Relaxed structures from a DFT study of randomly placed Ga atoms on Ir sites in Ir (Fm-3m); 2.9 per 100 lattice sites

They can include metastable forms, forms that only their symmetry keeps from distorting, and reference structures, such as a clean host or a free molecule. Many lattices were held, and may come from another functional. Learned potentials proposed many of the starting structures, and made any amorphous part.

A periodic cell (6 Ga and 202 Ir atoms), relaxed in PBEsol with the lattice free:
208
Lattice="3.8356 -9.586 9.5857 3.832 -7.6711 -11.5035 13.413 5.7499 0.0027" pbc="T T T"
Ir 5.76 -7.68 -9.598
Ir 7.652 -5.754 -9.563
Ir 11.507 -5.752 -9.592
Ir 9.585 -3.835 -9.581
Ir 13.403 -3.831 -9.586
Ir 17.265 -3.839 -9.583
Ir 15.332 -1.931 -9.58
Ir 5.737 -9.591 -7.656
Ir 9.587 -9.593 -7.656
Ir 3.831 -7.667 -7.659
Ir 7.672 -7.669 -7.67
Ir 11.502 -7.67 -7.667
Ir 5.761 -5.759 -7.682
Ir 9.587 -5.755 -7.672
Ir 13.412 -5.753 -7.665
Ir 17.253 -5.766 -7.662
Ir 7.668 -3.827 -7.659
Ir 11.499 -3.832 -7.668
Ir 15.341 -3.848 -7.682
Ir 13.418 -1.923 -7.662
Ir 15.323 -0.004 -7.657
Ir 9.579 -11.505 -5.754
Ir 7.669 -9.584 -5.762
Ir 5.747 -7.674 -5.756
Ir 9.58 -7.669 -5.751
Ir 13.409 -7.669 -5.756
Ir 17.248 -7.674 -5.753
Ir 3.841 -5.758 -5.763
Ir 15.33 -5.754 -5.758
Ir 9.585 -3.836 -5.752
Ir 13.417 -3.835 -5.757
Ir 7.671 -1.93 -5.771
Ir 13.406 0 -5.752
Ir 5.754 -11.511 -5.749
Ir 11.505 -9.586 -5.747
Ir 11.493 -5.752 -5.744
Ir 7.662 -5.75 -5.745
Ir 5.742 -3.836 -5.749
Ir 17.241 -3.837 -5.745
Ir 11.5 -1.919 -5.75
Ir 15.333 -1.917 -5.75
Ir 7.661 -0.009 -3.851
Ir 9.583 -13.424 -3.834
Ir 7.652 -11.497 -3.844
Ir 11.494 -11.502 -3.832
Ir 15.33 -11.506 -3.837
Ir 5.753 -9.595 -3.835
Ir 9.589 -9.596 -3.837
Ir 13.407 -9.591 -3.838
Ir 17.247 -9.591 -3.83
Ir 3.843 -7.668 -3.824
Ir 7.667 -7.673 -3.839
Ir 11.499 -7.672 -3.828
Ir 15.328 -7.674 -3.838
Ir 19.164 -7.682 -3.829
Ir 13.417 -5.75 -3.836
Ir 17.246 -5.758 -3.833
Ir 5.74 -5.747 -3.837
Ir 9.599 -5.747 -3.838
Ir 3.829 -3.842 -3.837
Ir 7.662 -3.843 -3.839
Ir 11.491 -3.835 -3.827
Ir 15.337 -3.826 -3.839
Ir 5.762 -1.922 -3.848
Ir 9.574 -1.919 -3.831
Ir 13.414 -1.925 -3.836
Ir 11.5 -0.008 -3.829
Ga 15.327 -0.01 -3.843
Ir 13.405 1.916 -3.833
Ir 9.572 -15.321 -1.918
Ir 7.665 -13.412 -1.917
Ir 11.503 -13.43 -1.917
Ir 15.337 -13.405 -1.914
Ir 5.754 -11.515 -1.916
Ir 9.579 -11.507 -1.917
Ir 13.411 -11.509 -1.917
Ir 17.246 -11.515 -1.914
Ir 7.669 -9.588 -1.917
Ir 11.498 -9.584 -1.911
Ir 15.33 -9.586 -1.918
Ir 19.164 -9.593 -1.912
Ir 5.754 -7.672 -1.918
Ir 9.575 -7.664 -1.918
Ir 13.414 -7.669 -1.915
Ir 17.246 -7.675 -1.913
Ir 7.666 -5.759 -1.919
Ir 11.499 -5.757 -1.915
Ir 15.331 -5.752 -1.917
Ir 3.835 -5.749 -1.921
Ir 1.909 -3.841 -1.911
Ir 5.752 -3.836 -1.914
Ir 9.577 -3.834 -1.916
Ir 13.413 -3.833 -1.917
Ir 17.25 -3.837 -1.914
Ga 3.845 -1.942 -1.942
Ir 7.656 -1.906 -1.917
Ir 11.507 -1.926 -1.92
Ir 15.327 -1.925 -1.908
Ir 5.748 -0.005 -1.922
Ir 9.583 -0.01 -1.915
Ir 13.403 -0.008 -1.91
Ir 11.487 1.916 -1.91
Ir 13.421 3.826 -1.912
Ir 7.668 -15.338 0.002
Ir 9.581 -13.421 0.003
Ir 7.667 -11.502 0.002
Ir 11.498 -11.506 0
Ir 15.327 -11.49 0.009
Ir 5.75 -9.592 0.002
Ir 9.584 -9.59 0
Ir 13.422 -9.592 0.007
Ir 17.253 -9.59 0.004
Ir 3.839 -7.668 -0.004
Ir 7.67 -7.678 -0.002
Ir 11.498 -7.669 0
Ir 15.329 -7.669 -0.002
Ir 19.166 -7.678 0.01
Ir 13.416 -5.752 0.002
Ir 17.25 -5.759 -0.002
Ir 5.756 -5.75 0.007
Ir 9.581 -5.745 0
Ir 3.829 -3.858 -0.003
Ir 7.664 -3.835 0.001
Ir 11.494 -3.834 0.001
Ir 15.332 -3.845 0.005
Ir 1.932 -1.901 -0.005
Ir 5.736 -1.899 0.003
Ir 9.572 -1.915 0.002
Ir 13.414 -1.927 0.002
Ir 0.018 0 0.001
Ir 7.648 -0.003 0.008
Ir 11.49 -0.003 0.006
Ir 15.321 -0.004 -0.006
Ga 3.841 0.069 0.002
Ir 5.762 1.939 0.01
Ir 9.578 1.921 0.002
Ir 13.407 1.911 0.003
Ir 11.506 3.845 -0.006
Ir 7.669 -13.425 1.92
Ir 5.748 -11.498 1.914
Ir 9.578 -11.504 1.921
Ir 13.409 -11.503 1.925
Ir 7.668 -9.588 1.918
Ir 11.496 -9.581 1.918
Ir 15.323 -9.592 1.91
Ir 5.757 -7.672 1.924
Ir 9.578 -7.662 1.918
Ir 13.414 -7.668 1.92
Ir 17.24 -7.673 1.925
Ir 7.664 -5.764 1.914
Ir 11.501 -5.753 1.919
Ir 3.831 -5.749 1.917
Ir 15.338 -5.749 1.919
Ir 1.901 -3.841 1.911
Ir 5.756 -3.833 1.915
Ir 9.582 -3.835 1.918
Ir 13.415 -3.837 1.92
Ir 17.243 -3.828 1.917
Ga 3.834 -1.956 1.945
Ir 7.648 -1.929 1.926
Ir 11.503 -1.912 1.925
Ir 15.333 -1.927 1.918
Ir 5.76 0.003 1.918
Ir 9.582 -0.007 1.914
Ir 13.414 -0.011 1.92
Ga 11.486 1.921 1.915
Ir 5.753 -13.418 3.831
Ir 7.667 -11.505 3.844
Ir 5.747 -9.589 3.837
Ir 9.584 -9.584 3.837
Ir 13.416 -9.585 3.843
Ir 3.836 -7.663 3.83
Ir 7.663 -7.667 3.83
Ir 11.5 -7.668 3.842
Ir 15.334 -7.674 3.829
Ir 13.416 -5.753 3.838
Ir 17.245 -5.759 3.83
Ir 5.745 -5.747 3.835
Ir 9.586 -5.749 3.834
Ir 3.827 -3.846 3.841
Ir 7.667 -3.842 3.84
Ir 11.499 -3.83 3.832
Ir 15.335 -3.838 3.843
Ir 9.573 -1.918 3.832
Ir 13.415 -1.918 3.838
Ir 11.495 -0.008 3.845
Ir 15.33 -0.005 3.841
Ir 5.745 -11.521 5.744
Ir 7.67 -9.584 5.748
Ir 9.579 -7.668 5.749
Ir 7.665 -5.747 5.745
Ir 17.252 -3.836 5.745
Ir 5.756 -7.675 5.756
Ir 13.421 -7.67 5.754
Ir 3.839 -5.762 5.76
Ir 11.5 -5.752 5.751
Ir 15.335 -5.744 5.766
Ir 9.584 -3.84 5.752
Ir 13.422 -3.846 5.751
Ir 11.498 -1.929 5.757
Ir 15.328 -1.92 5.755
Ir 5.749 -9.588 7.665
Ir 3.831 -7.664 7.666
Ir 7.679 -7.675 7.664
Ga 11.502 -7.681 7.679
Ir 9.578 -5.753 7.668
Ir 13.416 -5.744 7.672
Ir 15.343 -3.82 7.667

A periodic cell (6 Ga and 202 Ir atoms), relaxed in PBEsol with the lattice free:
208
Lattice="3.8308 -7.668 -11.5028 -11.5009 3.8339 -7.6715 7.6672 11.5043 -3.8342" pbc="T T T"
Ir -1.921 3.842 -21.094
Ir 0 5.752 -21.088
Ir -5.759 -1.912 -19.177
Ir -3.832 -0.001 -19.172
Ir -1.919 1.923 -19.172
Ir -3.836 3.835 -19.172
Ir -0.004 3.832 -19.18
Ir -1.92 5.752 -19.178
Ir 1.905 5.755 -19.161
Ir -0.006 7.675 -19.171
Ir -5.755 -3.835 -17.258
Ir -7.674 -1.919 -17.258
Ir -5.753 0.002 -17.256
Ir 1.906 -0.001 -17.255
Ir -3.825 1.915 -17.262
Ir -0.008 1.919 -17.263
Ir 3.834 1.916 -17.255
Ir -1.916 3.845 -17.251
Ir 1.914 3.833 -17.257
Ir 5.744 3.836 -17.254
Ir -3.841 5.745 -17.255
Ir -0.002 5.753 -17.264
Ir 3.835 5.758 -17.254
Ir -1.926 7.668 -17.26
Ir 1.913 7.675 -17.251
Ir -0.006 9.587 -17.257
Ir -3.839 -1.919 -17.25
Ir -1.917 -0.009 -17.245
Ir -3.84 3.84 -15.352
Ir 1.916 5.738 -15.354
Ir 1.912 9.584 -15.354
Ir -3.836 -3.835 -15.337
Ir -0.011 -3.831 -15.327
Ir -5.753 -1.916 -15.339
Ir -1.924 -1.912 -15.328
Ir 1.914 -1.92 -15.339
Ir -7.675 0.001 -15.35
Ir -3.83 0.002 -15.339
Ir 0.005 0.002 -15.345
Ir 3.831 -0.003 -15.337
Ir -5.749 1.91 -15.338
Ir -1.917 1.924 -15.333
Ir 1.914 1.921 -15.339
Ir 5.747 1.919 -15.336
Ir -0.002 3.832 -15.34
Ir 3.833 3.835 -15.339
Ir 7.673 3.827 -15.336
Ir -1.908 5.756 -15.341
Ir 5.754 5.752 -15.342
Ir -3.836 7.67 -15.34
Ir -0.01 7.662 -15.34
Ir 3.826 7.68 -15.338
Ir -1.913 9.588 -15.329
Ir -0.007 -5.752 -13.415
Ir -1.917 -3.834 -13.428
Ir 1.918 -3.831 -13.421
Ir -3.842 -1.914 -13.416
Ir 0 -1.919 -13.421
Ir 3.832 -1.911 -13.417
Ir -9.581 0.003 -13.421
Ir -5.763 0.013 -13.439
Ir -1.913 -0.009 -13.429
Ir 1.909 0.002 -13.42
Ir 5.75 0.004 -13.417
Ir -7.662 1.917 -13.425
Ir -3.828 1.929 -13.429
Ir -0.007 1.922 -13.415
Ir 3.831 1.921 -13.421
Ir 7.662 1.918 -13.415
Ir -5.752 3.833 -13.426
Ir -1.923 3.831 -13.432
Ir 1.917 3.843 -13.423
Ir 5.756 3.829 -13.419
Ir 9.581 3.837 -13.422
Ir -3.833 5.753 -13.421
Ir 0 5.754 -13.422
Ir 3.836 5.752 -13.426
Ir 7.663 5.751 -13.419
Ir -5.751 7.661 -13.421
Ir -1.911 7.665 -13.415
Ga 1.901 7.666 -13.404
Ir 5.734 7.667 -13.421
Ir -3.841 9.588 -13.434
Ir 0.005 9.592 -13.439
Ir -1.917 11.52 -13.441
Ir 1.906 -5.744 -11.505
Ir -0.001 -3.832 -11.496
Ir 3.839 -3.84 -11.507
Ir -1.919 -1.922 -11.501
Ir 1.912 -1.919 -11.504
Ir 5.751 -1.917 -11.502
Ir -7.661 -0.001 -11.505
Ga -3.832 0.005 -11.512
Ir -0.009 0.003 -11.503
Ir 3.832 -0.006 -11.51
Ir -9.584 1.932 -11.517
Ir -5.745 1.911 -11.493
Ir -1.912 1.921 -11.509
Ir 1.914 1.918 -11.5
Ir 5.741 1.92 -11.497
Ir -7.667 3.846 -11.508
Ir -3.837 3.827 -11.503
Ir 0.008 3.844 -11.501
Ir 3.829 3.844 -11.507
Ir 7.671 3.835 -11.493
Ir -5.754 5.75 -11.513
Ir -1.918 5.745 -11.514
Ir 1.909 5.734 -11.496
Ir 5.75 5.748 -11.505
Ir 9.576 5.757 -11.504
Ir -3.826 7.676 -11.501
Ir -0.012 7.671 -11.482
Ir 3.83 7.665 -11.496
Ir 7.653 7.679 -11.505
Ir -5.733 9.587 -11.5
Ga -1.905 9.632 -11.54
Ir 1.898 9.603 -11.508
Ir -3.838 11.521 -11.516
Ir 0.004 11.509 -11.504
Ir -1.908 13.412 -11.502
Ir 1.925 -3.835 -9.58
Ir -3.83 -1.914 -9.583
Ir -0.003 -1.925 -9.593
Ir 3.83 -1.913 -9.587
Ir -5.757 -0.021 -9.598
Ir -1.917 -0.001 -9.582
Ir 1.913 -0.003 -9.586
Ir 5.745 0 -9.587
Ir -7.665 1.925 -9.599
Ir -3.829 1.925 -9.588
Ir -0.012 1.915 -9.576
Ir 3.833 1.918 -9.595
Ir -9.584 3.834 -9.59
Ir -5.751 3.831 -9.587
Ir -1.92 3.847 -9.586
Ir 1.927 3.823 -9.575
Ir 5.747 3.834 -9.589
Ir -3.838 5.739 -9.582
Ir 0.005 5.744 -9.581
Ir -7.661 5.751 -9.581
Ir 3.837 5.755 -9.585
Ir 7.666 5.754 -9.585
Ga -1.912 7.641 -9.567
Ir -5.735 7.666 -9.59
Ir 1.91 7.679 -9.596
Ir 5.751 7.675 -9.582
Ir -7.661 9.587 -9.589
Ir -3.829 9.579 -9.593
Ir -0.002 9.586 -9.58
Ir 3.821 9.585 -9.588
Ir -1.911 11.496 -9.588
Ir 1.916 11.505 -9.578
Ir -0.009 13.431 -9.569
Ir -1.916 -1.918 -7.67
Ir 1.915 -1.915 -7.673
Ir -3.834 -0.006 -7.682
Ir -0.002 0.001 -7.668
Ir 3.834 -0.001 -7.67
Ga -5.761 1.906 -7.668
Ir -1.933 1.921 -7.672
Ir 1.924 1.921 -7.677
Ir 5.745 1.918 -7.672
Ir -7.675 3.833 -7.669
Ir -3.831 3.84 -7.665
Ir -0.004 3.833 -7.669
Ir 3.839 3.837 -7.661
Ir -5.758 5.743 -7.676
Ir -1.914 5.747 -7.661
Ir 1.916 5.747 -7.671
Ir 5.747 5.752 -7.674
Ir -3.843 7.666 -7.662
Ir -0.004 7.656 -7.661
Ir 3.831 7.667 -7.671
Ir 7.655 7.673 -7.677
Ir -1.916 9.602 -7.663
Ir 1.913 9.578 -7.66
Ir 5.749 9.591 -7.667
Ir -0.002 11.503 -7.673
Ir 3.84 11.504 -7.666
Ir -1.927 -0.009 -5.753
Ir 1.911 -0.004 -5.756
Ir 3.821 1.918 -5.757
Ir -5.749 3.838 -5.751
Ir 1.919 3.843 -5.751
Ir -3.839 5.747 -5.76
Ir 1.921 7.67 -5.752
Ir 3.83 9.591 -5.758
Ir 5.75 11.505 -5.755
Ir 0.007 -1.907 -5.748
Ir -3.823 1.914 -5.745
Ga 0.005 1.916 -5.75
Ir -1.922 3.834 -5.741
Ir 0.003 5.743 -5.75
Ir 3.842 5.757 -5.749
Ir 5.746 7.663 -5.75
Ir 7.673 9.578 -5.75
Ir -0.005 0.001 -3.829
Ir -5.745 1.908 -3.85
Ir -1.916 1.923 -3.835
Ir 1.932 1.914 -3.828
Ir 0.006 3.84 -3.824
Ir 3.837 3.84 -3.834
Ir 1.921 5.751 -3.832
Ir 3.83 7.671 -3.84
Ir 5.746 9.591 -3.837
Ir -0.009 1.918 -1.934
Ir 1.921 3.836 -1.917
Ir 0 0 -0.005

A periodic cell (6 Ga and 202 Ir atoms), relaxed in PBEsol with the lattice free:
208
Lattice="0.003 11.5001 -7.6653 0.0002 -7.6667 -11.4978 -15.3487 -0.0026 0.0021" pbc="T T T"
Ir -11.522 1.902 -17.246
Ir -7.66 1.93 -17.245
Ir -3.832 1.91 -17.245
Ir -0.004 1.925 -17.244
Ir -13.436 3.824 -17.25
Ir -9.598 3.818 -17.25
Ir -5.741 3.821 -17.248
Ga -1.914 3.833 -17.245
Ir -13.433 -1.922 -15.322
Ir -15.345 -0.003 -15.333
Ir -11.51 -0.001 -15.32
Ir -7.674 -0.005 -15.321
Ir -3.834 -0.003 -15.329
Ir -13.43 1.918 -15.33
Ir -9.59 1.914 -15.335
Ir -5.753 1.92 -15.326
Ir -1.917 1.913 -15.324
Ir -11.503 3.838 -15.328
Ir -7.669 3.829 -15.32
Ir -3.845 3.84 -15.323
Ir 0.004 3.847 -15.327
Ir -13.435 5.745 -15.332
Ir -9.596 5.753 -15.317
Ir -5.742 5.757 -15.333
Ir -1.916 5.752 -15.326
Ir -13.434 -3.835 -13.414
Ir -9.593 -3.842 -13.419
Ir -5.752 -3.845 -13.416
Ir -1.915 -3.83 -13.422
Ir -11.501 -1.919 -13.408
Ir -7.668 -1.914 -13.405
Ir -3.85 -1.919 -13.4
Ir 0.003 -1.915 -13.396
Ir -13.431 0.001 -13.422
Ir -9.595 0.003 -13.413
Ir -5.748 0.003 -13.417
Ir -1.917 -0.002 -13.413
Ir -11.511 1.921 -13.413
Ir -7.675 1.911 -13.413
Ir -3.834 1.917 -13.421
Ir 0.003 1.915 -13.424
Ir -13.427 3.826 -13.408
Ir -9.59 3.823 -13.411
Ir -5.758 3.827 -13.402
Ir -1.915 3.833 -13.421
Ir -11.519 5.752 -13.408
Ir -7.664 5.759 -13.428
Ir -3.831 5.753 -13.404
Ir 0.004 5.753 -13.414
Ir -5.759 7.66 -13.413
Ir -13.429 -5.749 -11.494
Ir -9.594 -5.749 -11.498
Ir -5.747 -5.748 -11.501
Ir -1.921 -5.744 -11.496
Ir -11.51 -3.837 -11.501
Ir -7.675 -3.832 -11.492
Ir -3.834 -3.84 -11.499
Ir 0.002 -3.842 -11.495
Ir -13.432 -1.917 -11.507
Ir -9.597 -1.922 -11.496
Ir -5.759 -1.922 -11.503
Ir -1.905 -1.908 -11.518
Ir -15.34 0.01 -11.493
Ir -11.512 0.01 -11.493
Ir -7.673 0.009 -11.497
Ir -3.841 0.009 -11.498
Ir -13.437 1.907 -11.494
Ir -9.589 1.926 -11.496
Ir -5.747 1.913 -11.498
Ir -1.918 1.917 -11.498
Ir -11.525 3.82 -11.505
Ir -7.664 3.829 -11.507
Ir -3.833 3.834 -11.5
Ir 0.003 3.832 -11.502
Ir -13.408 5.75 -11.502
Ir -5.77 5.749 -11.488
Ga -9.589 5.76 -11.511
Ir -1.918 5.757 -11.495
Ir -15.338 7.659 -11.494
Ir -11.52 7.667 -11.49
Ir -7.661 7.678 -11.495
Ir -3.838 7.664 -11.495
Ir -11.507 -5.751 -9.577
Ga -7.674 -5.76 -9.578
Ir -15.338 -5.748 -9.576
Ir -3.857 -5.746 -9.574
Ir -13.419 -3.83 -9.582
Ir -9.591 -3.837 -9.582
Ir -5.756 -3.827 -9.586
Ir -1.922 -3.838 -9.585
Ir -11.521 -1.921 -9.584
Ir -7.665 -1.932 -9.597
Ir -3.828 -1.917 -9.592
Ir -0.001 -1.921 -9.582
Ir -13.424 -0.012 -9.579
Ir -9.585 -0.004 -9.581
Ir -5.758 -0.002 -9.582
Ir -1.926 -0.01 -9.583
Ir -11.512 1.91 -9.586
Ir -7.673 1.916 -9.579
Ir -3.834 1.914 -9.583
Ir 0.002 1.912 -9.581
Ir -13.427 3.833 -9.577
Ir -9.592 3.827 -9.582
Ir -5.755 3.836 -9.587
Ir -1.917 3.834 -9.581
Ir -11.513 5.741 -9.566
Ir -7.668 5.743 -9.581
Ir -3.837 5.746 -9.577
Ir 0.002 5.746 -9.589
Ir -13.428 7.664 -9.573
Ir -9.591 7.666 -9.577
Ir -5.751 7.668 -9.58
Ir -1.916 7.659 -9.582
Ir -11.498 9.583 -9.594
Ir -7.673 9.575 -9.589
Ir -3.843 9.586 -9.585
Ir 0.002 9.581 -9.588
Ir -11.512 -3.836 -7.662
Ir -7.673 -3.848 -7.653
Ir -3.837 -3.832 -7.667
Ir -0.001 -3.832 -7.668
Ir -13.421 -1.918 -7.659
Ga -9.578 -1.929 -7.653
Ga -5.767 -1.917 -7.66
Ir -1.924 -1.919 -7.66
Ir -11.514 0 -7.665
Ir -7.67 0.015 -7.666
Ir -3.835 0 -7.663
Ir 0.001 -0.003 -7.666
Ir -13.431 1.918 -7.666
Ir -9.597 1.907 -7.66
Ir -5.751 1.913 -7.67
Ir -1.914 1.92 -7.67
Ir -15.345 3.814 -7.663
Ir -11.504 3.813 -7.671
Ir -7.674 3.824 -7.665
Ir -3.843 3.819 -7.665
Ir -13.435 5.741 -7.661
Ir -9.587 5.75 -7.677
Ir -5.754 5.75 -7.66
Ir -1.914 5.75 -7.66
Ir -15.344 7.67 -7.664
Ir -11.505 7.67 -7.675
Ir -7.676 7.669 -7.672
Ir -3.834 7.67 -7.667
Ir -13.43 9.573 -7.668
Ir -9.59 9.584 -7.661
Ir -5.752 9.58 -7.667
Ir -1.916 9.573 -7.679
Ir -9.588 -3.829 -5.753
Ir 0.001 -1.917 -5.752
Ir -9.587 3.831 -5.751
Ir -15.329 5.754 -5.76
Ga -11.506 5.753 -5.753
Ir -7.677 5.754 -5.752
Ir -3.842 5.751 -5.759
Ir -13.428 -3.836 -5.748
Ir -1.919 -3.828 -5.742
Ir -11.516 -1.921 -5.745
Ir -7.673 -1.917 -5.726
Ir -3.834 -1.915 -5.748
Ir -13.428 0.005 -5.748
Ir -9.589 0.008 -5.747
Ir -5.764 0.011 -5.746
Ir -1.913 0.011 -5.748
Ir -11.515 1.919 -5.742
Ir -7.668 1.908 -5.745
Ir -3.834 1.917 -5.744
Ir -0.005 1.913 -5.737
Ir -13.43 3.825 -5.746
Ir -5.758 3.83 -5.746
Ir -1.914 3.834 -5.747
Ir -13.415 7.666 -5.745
Ir -9.585 7.679 -5.743
Ir -5.763 7.665 -5.746
Ir -1.92 7.681 -5.747
Ir -13.444 -1.914 -3.83
Ir -9.599 -1.922 -3.835
Ir -5.742 -1.909 -3.833
Ir -1.914 -1.922 -3.833
Ir -15.344 -0.008 -3.827
Ir -11.519 -0.009 -3.821
Ir -7.667 -0.01 -3.829
Ir -3.839 -0.006 -3.833
Ir -13.421 1.916 -3.825
Ir -9.591 1.919 -3.825
Ir -5.756 1.921 -3.824
Ir -1.925 1.911 -3.821
Ir -15.343 3.836 -3.831
Ir -11.513 3.831 -3.828
Ir -7.677 3.836 -3.827
Ir -3.835 3.841 -3.836
Ir -9.593 5.749 -3.831
Ir -5.756 5.749 -3.833
Ir -1.912 5.746 -3.832
Ir -13.43 -0.002 -1.915
Ir -9.589 0.003 -1.906
Ir -5.76 0.008 -1.912
Ir -1.918 -0.002 -1.905
Ir -11.52 1.911 -1.915
Ir -7.677 1.917 -1.909
Ir -3.827 1.915 -1.92
Ir 0.001 1.918 -1.918
Ir -15.346 -0.001 -0.004
Ir -11.518 0 -0.004
Ir -7.669 -0.001 -0.003
Ir -3.837 -0.003 -0.002
